Simulation summary

Formula & Space group & Theory & Formation energy from the elements [eV/atom] \\
\hline
KNaCuBr4 & P-1 & r2SCAN+rVV10 & -1.21 \\